Calculated properties

| formula | system | functional | remark | q for E_VBM ≤ E_F ≤ E_CBM in a-InGaZnO4 [e] |
|---|---|---|---|---|
| C on O's site with added F near the interface of amorphous SiO2 on amorphous InGaZnO4 (model 2) | 6.6 Å into the amorphous InGaZnO4 from interface 1 | HSE06 | one site in one model; shallow levels aren't counted; includes a wider rearrangement of the stack | 3 |